First-principles data

According to r²SCAN+rVV10, Li2CaUTe4 (space group P2/m) has a magnetic moment of 0.00 μB per atom. According to r²SCAN, Ti$_3$Zn$_5$ (space group Cmmm, #65) has a magnetic moment of 0.00 μB per atom. According to r²SCAN+rVV10, SrScBi (space group I4/mmm, #139) has a magnetic moment of 0.28 μB per atom. According to r²SCAN+U, Cs4UGe8O20 (space group P21/c) has a magnetic moment of 0.06 μB per atom. At the r²SCAN+U+rVV10 level, AgCrCl$_6$ (space group C2/m, #12) shows a magnetic moment of 0.28 μB per atom. At the r²SCAN+rVV10 level, Cs5PtSb2 (space group R-3m) shows a magnetic moment of 0.12 μB per atom. At the r²SCAN+U level, ZnFeCrO$_4$ spinel (space group Imma, #74) shows a magnetic moment of 0.29 μB per atom. According to r²SCAN+U, CuZnSi$_4$O$_{10}$ (space group P4/ncc, #130) has a magnetic moment of 0.00 μB per atom.